Task: estimate the DFT-r2SCAN result for DyNiZn (space group Pnma) (remark: 4f moments left out).
Answer: net spin moment 0.0 μ_B/atom

Task: estimate the DFT-r2SCAN result for Sc$_{3}$Ni$_{4}$Si$_{4}$ (space group Immm).
Answer: net spin moment 0.0 μ_B/atom

Q: What does DFT-r2SCAN give for SmBiS3 (space group Pnma) (remark: 4f moments left out)?
A: The net spin moment is 0.0 μ_B/atom.

Q: What does DFT-HSE06 give for Mg$_{2}$Cr$_{3}$O$_{8}$ (space group P6$_{3}$mc) (remark: the magnetic order is undecided)?
A: The net spin moment is 0.5 μ_B/atom.